Simulation summary

r2SCAN predicts that Fe₃Ta₇B₈ [P6/mmm] has a magnetization of 0.12 T and a Fermi-level spin polarization of -13 %.

r2SCAN gives Pd7CuAs2 [I4/mmm] a Pd 4d projected DOS at the Fermi level (states/eV per Pd atom) of 0.27, a Cu 3d projected DOS at the Fermi level (states/eV per Cu atom) of 0.27, an As 4s projected DOS at the Fermi level (states/eV per As atom) of 0.059 and an As 4p projected DOS at the Fermi level (states/eV per As atom) of 0.45.

r2SCAN gives Zn₉LaSr₂ [R-3m] a CIELAB lightness of 86, an a* value of 1, a b* of 8 and a CIELAB chroma C* of 8.

r2SCAN predicts that TiP2 [I4/mcm] has a reflection dip wavelength λ_dip of 400 nm and a reflectivity at the dip of 43 %.

r2SCAN gives ZnCu₃Zr₂ [P6₃/mmc] a g(E_F) of 0.81 per eV per atom.

r2SCAN predicts that La2As4O9 [P-1] has an energy above hull (E_hull) of 4 meV per atom, a cohesive energy of the solid of 5.22 eV/atom and a ρ_calc of 4.83 g/cm^3.

r²SCAN+rVV10 gives NbPF₁₀ [P-1] a 45 component of the elastic stiffness tensor in Voigt notation of 0.1 GPa, a 46 component of the elastic stiffness tensor in Voigt notation of -0.3 GPa and a 56 component of the elastic stiffness tensor in Voigt notation of -2.2 GPa.

r2SCAN gives FeCeSi [P4/nmm] an interband imaginary permittivity ε″ at 3 eV of 12 and an interband imaginary permittivity ε″ at 5 eV of 8.8.

r²SCAN+rVV10 predicts that SnLa₄SbSe₂ [P2/m] has a Re(ε) at 633 nm of 6.4 and an imaginary part of the dielectric function at 633 nm of 7.9.

r²SCAN+U shifted to the HSE06 gap gives AlMnLiO₄ [Imma] a static refractive index n(0) of 2.06, an optical permittivity ε_opt of 4.26, a 589 nm refractive index of 2.14, a Δn (long-wavelength limit) of 0.167, a birefringence value (Δn) at λ = 589 nm of 0.193 and an Abbe number V_d of 19.

r2SCAN gives Ga₃PdBa [Cmcm] a cell volume per atom of 22 Å³/atom.

r2SCAN gives RhLaAs₂ [Cmcm] an interband imaginary permittivity ε″ at 3 eV of 12 and an interband imaginary permittivity ε″ at 5 eV of 9.1.

r2SCAN predicts that Al₉Ag₂Y₃ [Immm] has a Re(ε) at 633 nm of 2.0 and an imaginary part of the dielectric function at 633 nm of 31.

HSE06 predicts that Ag₆SeCl₁₂ [R-3] has a computed band gap of 0.0 eV.

r2SCAN gives Al₈YSr₃ [R3m] a reflection dip wavelength λ_dip of 570 nm and a reflectivity at the dip of 55 %.

r2SCAN gives In₅NbSc₆ [Cmmm] a rigidity modulus of 36.6 GPa, a tensile modulus of 95.2 GPa, a Poisson's ratio (μ) of 0.30, a ρ_calc of 5.90 g/cm^3, a bulk modulus of 79.1 GPa and an elastic anisotropy index Aᵁ of 2.9.

r2SCAN predicts that Ga₅Rh₆Ta [Cmmm] has a DOS at E_F with SOC of 0.31 per eV per atom.

r2SCAN predicts that YLaO₂Te [I4mm] has a rigidity modulus of 33.1 GPa, a tensile modulus of 87.0 GPa, a Poisson's ratio (μ) of 0.31, a ρ_calc of 6.18 g/cm^3, a bulk modulus of 77.2 GPa and an elastic anisotropy index Aᵁ of 2.7.

r2SCAN predicts that NbNdBa₂O₆ [Fm-3m] has a 11 component of the elastic stiffness tensor in Voigt notation of 289 GPa, a 12 component of the elastic stiffness tensor in Voigt notation of 67.0 GPa and a 44 component of the elastic stiffness tensor in Voigt notation of 44.0 GPa.

r2SCAN predicts that VLaON [P4/nmm] has a Re(ε) at 633 nm of 1.8 and an imaginary part of the dielectric function at 633 nm of 7.4.

r2SCAN gives V₃TaC₂ [Imma] an occupation n_5d per Ta atom of 3.9, a barycentre of the filled part of the Ta 5d band referenced to the Fermi energy of -3.21 eV, an occupation n_3d per V atom of 3.9, a barycentre of the filled part of the V 3d band referenced to the Fermi energy of -2.39 eV, an occupation n_2p per C atom of 3.4 and a barycentre of the filled part of the C 2p band referenced to the Fermi energy of -4.68 eV.

r2SCAN predicts that Zn₂Pt₂NiTi₂Mg [P-4m2] has a ⟨V_Bader⟩(Mg) of 5.4 Å3, a ⟨V_Bader⟩(Ti) of 10.2 Å3, a ⟨V_Bader⟩(Ni) of 13.6 Å3, a ⟨V_Bader⟩(Pt) of 25.0 Å3 and a ⟨V_Bader⟩(Zn) of 13.4 Å3.

r2SCAN predicts that Sc₈PTe₄S₃ [R-3m] has a 450 nm reflectance of 25 %, a 550 nm reflectance of 37 %, a 633 nm reflectance of 43 % and a 650 nm reflectance of 42 %.

r2SCAN gives NiZrHf [Fmmm] a Hf 5d projected DOS at the Fermi level (states/eV per Hf atom) of 0.88, a Zr 4d projected DOS at the Fermi level (states/eV per Zr atom) of 0.73 and a Ni 3d projected DOS at the Fermi level (states/eV per Ni atom) of 0.30.